DFT results

With scalar-relativistic r2SCAN, we obtain for a single gas-phase pair of neutral B and Ge atoms (lowest-lying state found, unrestricted orbitals) an expectation value of the total spin-squared operator S² at r = 0.35 Å of 0.75, an expectation value of the total spin-squared operator S² at r = 0.4 Å of 0.75, an expectation value of the total spin-squared operator S² at r = 0.45 Å of 0.75, an expectation value of the total spin-squared operator S² at r = 0.5 Å of 0.76, an expectation value of the total spin-squared operator S² at r = 0.6 Å of 0.76 and an expectation value of the total spin-squared operator S² at r = 0.7 Å of 0.76.
Calculations on an isolated pair of neutral C and Bi atoms (lowest electronic state found, spin-unrestricted) with scalar-relativistic r2SCAN yield an expectation value of the total spin-squared operator S² at r = 1.8 Å of 0.87 and an expectation value of the total spin-squared operator S² at r = 2 Å of 1.28.
With scalar-relativistic r2SCAN, we obtain for a single gas-phase pair of neutral Ga and Xe atoms (lowest-lying state found, unrestricted orbitals) an expectation value of the total spin-squared operator S² at r = 0.7 Å of 3.76, an expectation value of the total spin-squared operator S² at r = 0.8 Å of 0.80, an expectation value of the total spin-squared operator S² at r = 0.9 Å of 0.77, an expectation value of the total spin-squared operator S² at r = 1 Å of 0.77, an expectation value of the total spin-squared operator S² at r = 1.1 Å of 0.76 and an expectation value of the total spin-squared operator S² at r = 1.2 Å of 0.76.
With scalar-relativistic r2SCAN, we obtain for a single gas-phase pair of neutral Cu and Nb atoms (lowest-lying state found, unrestricted orbitals) an expectation value of the total spin-squared operator S² at r = 0.7 Å of 6.04, an expectation value of the total spin-squared operator S² at r = 0.8 Å of 6.04, an expectation value of the total spin-squared operator S² at r = 0.9 Å of 6.04, an expectation value of the total spin-squared operator S² at r = 1 Å of 6.03, an expectation value of the total spin-squared operator S² at r = 1.1 Å of 6.03 and an expectation value of the total spin-squared operator S² at r = 1.2 Å of 6.02.
Calculations on a neutral N atom interacting with a second neutral N atom in vacuum (lowest-lying state found, unrestricted orbitals) with scalar-relativistic r2SCAN yield an expectation value of the total spin-squared operator S² at r = 0.05 Å of 2.02, an expectation value of the total spin-squared operator S² at r = 0.07 Å of 0.00, an expectation value of the total spin-squared operator S² at r = 0.1 Å of 0.00, an expectation value of the total spin-squared operator S² at r = 0.125 Å of 0.00, an expectation value of the total spin-squared operator S² at r = 0.15 Å of 0.00 and an expectation value of the total spin-squared operator S² at r = 0.2 Å of 0.00.
With scalar-relativistic r2SCAN, we obtain for a single gas-phase pair of neutral Sr and Mo atoms (lowest-lying state found, unrestricted orbitals) an expectation value of the total spin-squared operator S² at r = 2.4 Å of 6.50, an expectation value of the total spin-squared operator S² at r = 2.6 Å of 6.65, an expectation value of the total spin-squared operator S² at r = 2.8 Å of 12.03 and an expectation value of the total spin-squared operator S² at r = 3 Å of 12.03.
Calculations on a single gas-phase pair of neutral Cd and Ir atoms (lowest-lying state found, unrestricted orbitals) with scalar-relativistic r2SCAN yield an expectation value of the total spin-squared operator S² at r = 0.9 Å of 0.76, an expectation value of the total spin-squared operator S² at r = 1 Å of 0.76, an expectation value of the total spin-squared operator S² at r = 1.1 Å of 1.43, an expectation value of the total spin-squared operator S² at r = 1.2 Å of 1.29, an expectation value of the total spin-squared operator S² at r = 1.3 Å of 0.83 and an expectation value of the total spin-squared operator S² at r = 1.4 Å of 0.76.
With scalar-relativistic r2SCAN, we obtain for a single gas-phase pair of neutral Na and Mo atoms (lowest-lying state found, unrestricted orbitals) an expectation value of the total spin-squared operator S² at r = 0.2 Å of 3.75, an expectation value of the total spin-squared operator S² at r = 0.25 Å of 3.75, an expectation value of the total spin-squared operator S² at r = 0.3 Å of 0.75, an expectation value of the total spin-squared operator S² at r = 0.35 Å of 0.75, an expectation value of the total spin-squared operator S² at r = 0.4 Å of 3.76 and an expectation value of the total spin-squared operator S² at r = 0.45 Å of 3.76.
Calculations on a single gas-phase pair of neutral H and Se atoms (lowest-lying state found, unrestricted orbitals) with scalar-relativistic r2SCAN yield an expectation value of the total spin-squared operator S² at r = 0.25 Å of 0.75, an expectation value of the total spin-squared operator S² at r = 0.3 Å of 0.75, an expectation value of the total spin-squared operator S² at r = 0.35 Å of 0.75, an expectation value of the total spin-squared operator S² at r = 0.4 Å of 0.75, an expectation value of the total spin-squared operator S² at r = 0.45 Å of 0.75 and an expectation value of the total spin-squared operator S² at r = 0.5 Å of 0.75.
Calculations on a single gas-phase pair of neutral P and Rh atoms (lowest-lying state found, unrestricted orbitals) with scalar-relativistic r2SCAN yield an expectation value of the total spin-squared operator S² at r = 1.1 Å of 2.01, an expectation value of the total spin-squared operator S² at r = 1.2 Å of 2.01, an expectation value of the total spin-squared operator S² at r = 1.3 Å of 2.01, an expectation value of the total spin-squared operator S² at r = 1.4 Å of 0.00, an expectation value of the total spin-squared operator S² at r = 1.5 Å of 0.00 and an expectation value of the total spin-squared operator S² at r = 1.6 Å of 0.00.
Calculations on a neutral Ne atom interacting with a second neutral Ne atom in vacuum (lowest-lying state found, unrestricted orbitals) with scalar-relativistic r2SCAN yield an expectation value of the total spin-squared operator S² at r = 0.1 Å of 2.00, an expectation value of the total spin-squared operator S² at r = 0.125 Å of 0.30, an expectation value of the total spin-squared operator S² at r = 0.15 Å of 0.00, an expectation value of the total spin-squared operator S² at r = 0.2 Å of 0.00, an expectation value of the total spin-squared operator S² at r = 0.25 Å of 2.03 and an expectation value of the total spin-squared operator S² at r = 0.3 Å of 6.04.
Calculations on a single gas-phase pair of neutral Nb and Cs atoms (lowest-lying state found, unrestricted orbitals) with scalar-relativistic r2SCAN yield an expectation value of the total spin-squared operator S² at r = 1.4 Å of 6.01, an expectation value of the total spin-squared operator S² at r = 1.5 Å of 6.01, an expectation value of the total spin-squared operator S² at r = 1.6 Å of 6.02, an expectation value of the total spin-squared operator S² at r = 1.8 Å of 6.03, an expectation value of the total spin-squared operator S² at r = 2 Å of 6.04 and an expectation value of the total spin-squared operator S² at r = 2.2 Å of 12.01.